First-principles data

Task: estimate the vdW-DF3-opt2 result for BaBi2CaZn (space group Cmc2_1) (+1.5% biaxial strain in the (001) plane).
Answer: lowest zone-center optical phonon frequency (negative if imaginary) 34.00 cm^-1

Task: estimate the DFT-HSE06 result for C2Ga2Mo3Ti (space group P3m1).
Answer: calculated band-gap energy 0.00 eV